DFT results

Cs2Pt3S2Se2 [Fmm2] / DFT (PBEsol) / cell parameter a 6.510 Å / lattice parameter b 11.10 Å / lattice constant c 13.71 Å / mass per unit volume 7.198 g cm⁻³ / mean nearest-neighbour (NN) spacing 2.677 Å / shortest Pt–X distance (X in the first shell) 2.341 Å
beta-trigermanium tetranitride [P6_3/m], +1% isotropic strain within the (0001) plane / DFT (PBE) / cell parameter a 8.239 Å / lattice constant c 3.110 Å / mass per unit volume 4.976 g cm⁻³ / mean nearest-neighbour (NN) spacing 1.868 Å / shortest Ge–X distance (X in the first shell) 1.867 Å / distance from Ge to its farthest first-shell neighbor 1.883 Å [observed: unstrained Ge3N4 (phase not stated): density = 5.24 g/cm³ (298 K); unstrained Ge3N4 (β, P63/m): a = 8.028, c = 3.077 Å]
Ga3AlAs2Sb2 [R3m], +0.75% biaxial strain in the (0001) plane / DFT (PBE) / cell parameter a 4.277 Å / lattice constant c 41.30 Å / mass per unit volume 4.794 g cm⁻³ / mean nearest-neighbour (NN) spacing 2.560 Å / shortest Sb–X distance (X in the first shell) 2.647 Å / distance from Sb to its farthest first-shell neighbor 2.696 Å
zinc-blende AlP [F-43m] / DFT (PBEsol) / cell parameter a 5.468 Å / mass per unit volume 2.355 g cm⁻³ / mean nearest-neighbour (NN) spacing 2.368 Å / shortest Al–X distance (X in the first shell) 2.368 Å / distance from Al to its farthest first-shell neighbor 2.368 Å [observed: a = 5.463 Å (zincblende, 300 K), density = 2.4 g/cm³ (cubic, 300 K)]
palladium [Fm-3m] / DFT (PBE) / cell parameter a 3.945 Å / mass per unit volume 11.51 g cm⁻³ / mean nearest-neighbour (NN) spacing 2.789 Å [observed: a = 3.89 Å (cubic), density = 11.995 g/cm³ (293 K, X-ray)]
GaAl2BN4 [Pm], pressure: 12 GPa / DFT (PBE) / cell parameter a 4.777 Å / lattice parameter b 2.959 Å / lattice constant c 5.194 Å / mass per unit volume 4.309 g cm⁻³ / mean nearest-neighbour (NN) spacing 1.722 Å / shortest N–X distance (X in the first shell) 1.548 Å
ordered Hf0.75Zr0.25N [Cmmm], +0.75% isotropic strain within the (001) plane / DFT (PBEsol) / cell parameter a 6.422 Å / lattice parameter b 9.083 Å / lattice constant c 3.169 Å / mass per unit volume 12.26 g cm⁻³ / mean nearest-neighbour (NN) spacing 2.244 Å / shortest N–X distance (X in the first shell) 2.224 Å
AlTiGeN [P-6m2], -1% biaxial strain in the (0001) plane / rev-vdW-DF2 / cell parameter a 3.038 Å / lattice constant c 16.23 Å / mass per unit volume 4.135 g cm⁻³ / mean nearest-neighbour (NN) spacing 2.370 Å / shortest Al–X distance (X in the first shell) 2.793 Å / distance from Al to its farthest first-shell neighbor 3.038 Å
tetragonal BaO2 [I4/mmm] / DFT (PBEsol) / cell parameter a 3.805 Å / lattice constant c 6.820 Å / mass per unit volume 5.696 g cm⁻³ / mean nearest-neighbour (NN) spacing 1.878 Å / shortest Ba–X distance (X in the first shell) 2.669 Å / distance from Ba to its farthest first-shell neighbor 2.791 Å [observed: a = 5.351 Å (tetragonal), density = 5.43 g/cm³ (tetragonal)]
Zn3SO2 [Cmc21], +0.5% biaxial strain in the (001) plane / DFT (PBE) / cell parameter a 10.49 Å / lattice parameter b 6.000 Å / lattice constant c 5.596 Å / mass per unit volume 4.907 g cm⁻³ / mean nearest-neighbour (NN) spacing 2.075 Å / shortest Zn–X distance (X in the first shell) 2.021 Å
ordered Hf0.4Zr0.2Ti0.4N [R-3m] / DFT (PBE) / cell parameter a 3.153 Å / lattice constant c 38.25 Å / mass per unit volume 9.290 g cm⁻³ / mean nearest-neighbour (NN) spacing 2.204 Å / shortest N–X distance (X in the first shell) 2.170 Å / distance from N to its farthest first-shell neighbor 2.266 Å
laitakarite (Bi4Se3) [R-3m], +0.8% isotropic strain within the (0001) plane / PBE+D3(BJ) / cell parameter a 4.310 Å / lattice constant c 39.13 Å / mass per unit volume 8.489 g cm⁻³ / mean nearest-neighbour (NN) spacing 2.967 Å / shortest Bi–X distance (X in the first shell) 2.906 Å / distance from Bi to its farthest first-shell neighbor 3.416 Å [observed: unstrained Bi4Se3 (hexagonal axes, R-3m): a = 4.27, c = 40 Å (single crystal, X-ray diffraction)]
nickel disilicide [Fm-3m] / DFT (PBE) / cell parameter a 5.451 Å / mass per unit volume 4.712 g cm⁻³ / mean nearest-neighbour (NN) spacing 2.360 Å / minimum Ni–neighbor distance d_min 2.360 Å [observed: a = 5.41 Å (C1 (CaF2 type)), density = 4.83 g/cm³]
KLaSn2O6 (potassium lanthanum tin oxide) [P4/mmm], +1.5% isotropic strain within the (001) plane / DFT (PBE) / cell parameter a 4.159 Å / lattice constant c 8.196 Å / mass per unit volume 5.990 g cm⁻³ / mean nearest-neighbour (NN) spacing 2.223 Å / shortest Sn–X distance (X in the first shell) 2.028 Å / distance from Sn to its farthest first-shell neighbor 2.102 Å
ordered Mg0.2Zn0.8O [R3m], -0.5% isotropic strain within the (0001) plane / DFT (PBEsol) / cell parameter a 3.207 Å / lattice constant c 39.49 Å / mass per unit volume 5.183 g cm⁻³ / mean nearest-neighbour (NN) spacing 1.965 Å / shortest Zn–X distance (X in the first shell) 1.965 Å / distance from Zn to its farthest first-shell neighbor 1.973 Å
NaCrN2 (sodium chromium nitride) [I-42d], +1.6% isotropic strain within the (001) plane / DFT (PBE) / cell parameter a 5.201 Å / lattice constant c 8.105 Å / mass per unit volume 3.121 g cm⁻³ / mean nearest-neighbour (NN) spacing 1.969 Å / shortest Cr–X distance (X in the first shell) 1.779 Å / distance from Cr to its farthest first-shell neighbor 1.779 Å